DFT results

Within r2SCAN, rhombohedral AlGa₂La₄ in R3̄m is found to have a lattice constant a of 5.282 Å and a lattice constant c of 25.75 Å. Tl2SeI4 in I4/mmm was studied in r2SCAN, where its lattice constant a equals 8.124 Å and its lattice constant c equals 8.996 Å. tetragonal Ir₅Ta₄Zn in P4/mmm was studied in r2SCAN, where its lattice constant a equals 2.901 Å and its lattice constant c equals 18.33 Å. The point defect Br_{S} in tetragonal GeS₂ in P4₂/nmc (1 in 16) was studied in r2SCAN+D3(BJ), where its lattice constant a equals 3.513 Å, its mean distance from the doped site to its 2 nearest neighbours equals 2.567 Å and its change in volume per atom equals 3.248 %. Measurements on Fe4Si2Zr (P42/mnm) find a = 7.004, c = 3.755 Å (X-ray diffraction) and a density of 6.63 g/cm³. Within r2SCAN, tetragonal Fe₄Si₂Zr in P4₂/mnm is found to have a lattice constant a of 7.014 Å, a lattice constant c of 3.793 Å, a density of 6.601 g/cm³, a mean distance to the nearest neighbour of 2.432 Å and a shortest distance between two atoms of 2.364 Å. Within r2SCAN+D3(BJ), the point defect Cl_{S} (site 3 of 7) in triclinic S₇TaTeW₃ in P1 (1 in 14) is found to have a lattice constant a of 3.250 Å, a lattice constant b of 5.610 Å, a lattice constant c of 13.03 Å, a mean distance from the doped site to its 3 nearest neighbours of 2.496 Å and a change in volume per atom of 0.051 %. tetragonal FeGe₂RuSr in I4̄m2 was studied in r2SCAN, where its lattice constant a equals 4.062 Å, its lattice constant c equals 11.36 Å, its density equals 6.905 g/cm³, its mean distance to the nearest neighbour equals 2.608 Å and its shortest distance between two atoms equals 2.454 Å. The point defect Sn_{P} in hexagonal O₄PTl₃ in P6₃ (1 in 4) was studied in r2SCAN, where its lattice constant a equals 8.619 Å, its lattice constant c equals 5.097 Å, its mean distance from the doped site to its 4 nearest neighbours equals 1.958 Å and its change in volume per atom equals 2.345 %. BaAgF5 in P-1 was studied in r2SCAN, where its lattice constant a equals 4.356 Å, its lattice constant b equals 6.838 Å, its lattice constant c equals 7.679 Å, its density equals 5.130 g/cm³, its mean distance to the nearest neighbour equals 2.114 Å and its shortest distance between two atoms equals 1.915 Å. Within r2SCAN, monoclinic As₃Ga₅InSb₃ in Cm is found to have a lattice constant a of 21.86 Å, a lattice constant b of 4.230 Å, a lattice constant c of 7.325 Å and a β of the conventional cell of 109.4 °. Within r2SCAN, Si substituting for Al in SrGa2Al in Pnma (1 in 8) is found to have a lattice constant a of 7.572 Å, a lattice constant b of 4.188 Å, a lattice constant c of 11.44 Å, a mean distance from the doped site to its 5 nearest neighbours of 2.630 Å and a change in volume per atom of -0.608 %. Measurements on SiTa2 (I4/mcm) find a = 6.1 Å (tetragonal) and a density of 13.54 g/cm³ (tetragonal, theoretical density). tetragonal SiTa₂ in I4/mcm was studied in r2SCAN, where its lattice constant a equals 6.172 Å, its lattice constant c equals 5.044 Å, its density equals 13.48 g/cm³, its mean distance to the nearest neighbour equals 2.595 Å and its shortest distance between two atoms equals 2.522 Å.